First-principles data

According to GGA-PBE, ordered PbHf0.5Ti0.5O3 [Fm-3m] (-2.25% biaxial strain parallel to (001)) has a calculated minimum direct band gap of 2.401 eV.